| Compound | Symmetry | System | Functional | Remark | Specific surface energy [J/m²] |
|---|---|---|---|---|---|
| Pb₂Bi₂Te₅ | P3̄m1, #164 | (0001) slab | vdW-DF3-opt2 | - | 0.20 |
| Pd7B3 | P63mc | (10-10) surface | DFT-PBEsol | - | 1.79 |
| Ca2MgGe2O7 | P-421m | (111) surface | DFT (r2SCAN) | - | 1.05 |
| zeta-Cu₁₀Sn₃ | P6₃/m, #176 | (0001) slab | DFT (r2SCAN) | - | 1.21 |
| MoRh16Pt7 | Cm | (010) surface | DFT (r2SCAN) | - | 2.51 |
| Pb₂MgO₃ | Pnma, #62 | (103) slab | DFT (r2SCAN) | - | 0.42 |
| Hf₂Co₃Ni₄ | C2/m, #12 | (201̄) slab | DFT (r2SCAN) | - | 2.43 |
| Zr6O | P2221 | (100) surface | DFT (r2SCAN) | - | 1.88 |
| Ba₃P₄ | Fdd2, #43 | (111) slab | r2SCAN+rVV10 | - | 0.61 |
| Mn₂Ru₃Ga₄ | P3̄m1, #164 | (101̄1) slab | DFT (r2SCAN) | perhaps lowered by a distortion | 1.30 |
| MnNiAl2 | I4/mmm | (101) surface | DFT (r2SCAN) | - | 1.78 |
| Ti₃Zn₃N | Fd3̄m, #227 | (111) slab | r2SCAN+rVV10 | - | 2.18 |
| MgCdGe2As4 | I-4 | (211) surface | r2SCAN+rVV10 | - | 0.83 |
| Ag2HgSiTeSe3 | P1 | (100) surface | r2SCAN+rVV10 | - | 0.35 |
| ZrBe8Sn7As16 | I-4 | (101) surface | DFT (r2SCAN) | may be polar | 0.91 |
| NaErF₄ | I4₁/amd, #141 | (213) slab | DFT (r2SCAN) | - | 0.55 |